When a two-dimensional crystal of VCrBr5Cl is calculated with DFT (PBE) (remark: doubtful), the electron affinity χ is 5.42 eV. When a (0 1 0)-oriented surface of CdBiO2Br (P21/m, #11) (8.4 Å thick layer) is calculated with DFT (PBEsol), the electron affinity χ is 3.51 eV. When a (1 1 0)-oriented surface of MgV2O6 (C2/m, #12) (6.5 Å thick layer) is calculated with DFT (PBEsol), the electron affinity χ is 4.93 eV. When a (1 1 0)-oriented surface of NaCl-type CsI (16.7 Å thick layer) is calculated with DFT (PBE), the electron affinity χ is 1.69 eV. In the lab, CsI (Pm-3m) shows an electron affinity of 0.1 eV. We ran DFT (PBEsol) on a (0 0 1)-oriented surface of PtPdSe2S2 (P21/c, #14) (11.2 Å thick layer) and found that its electron affinity χ is 4.87 eV. We ran DFT (PBE) on the (11-20) surface of wurtzite BeTe (P63mc) (8.0 Å film) and found that its electron affinity χ is 3.11 eV. When a (100)-oriented film of SrCdGeTe4 (about 13 Å thick, orientation given in the ordered crystal's axes, with selenium in place of the outermost tellurium) is calculated with DFT (PBE), the electron affinity χ is 4.66 eV. We ran r2SCAN meta-GGA on the (001) surface of stishovite (SiO2) (P42/mnm) (6.7 Å film) and found that its electron affinity χ is 3.95 eV. Measurements on SiO2 (phase not stated) find an electron affinity of 0.9 eV. When a (1 1 0)-oriented surface of antifluorite Li2S (Fm-3m, #225) (8.1 Å thick layer) is calculated with HSE06 hybrid DFT, the electron affinity χ is 1.57 eV. We ran SCAN on a (1 1 0)-oriented surface of GaP (3.8 Å thick layer) and found that its electron affinity χ is 3.74 eV. Measurements on the (110) surface of GaP (F-43m) find an electron affinity of 3.45 eV (single crystal, (110) face, cleaved surface, approximate preliminary value, photoemission). We ran PBE0@PBE on a sheet of Bi3SbTe6 (Cm) (3 layers) (remark: doubtful) and found that its electron affinity χ is 4.14 eV. When a (1 0 0)-oriented surface of alpha-WO3 (P4/ncc, #130) (13.4 Å thick layer) is calculated with DFT (PBE), the electron affinity χ is 7.56 eV. As measured, WO3 (P21/c) has an electron affinity of 6.4 eV. We ran r2SCAN+D3(BJ) on a sheet of GaSe (P-6m2) (2 layers) and found that its electron affinity χ is 3.73 eV. When GaSe (phase not stated) is measured, the electron affinity is 3.35 eV. When a two-dimensional crystal of Si3H (P-3m1, #164) (2 ML) is calculated with DFT-LDA, the electron affinity χ is 3.99 eV. We ran r2SCAN meta-GGA on a two-dimensional crystal of SnBiSbTe4 (R3m, #160) (2 ML) (remark: doubtful) and found that its electron affinity χ is 4.19 eV. When a (11-20)-oriented surface of AlBNSb (P3m1, #156) (6.8 Å thick layer) is calculated with r2SCAN meta-GGA, the electron affinity χ is 3.91 eV.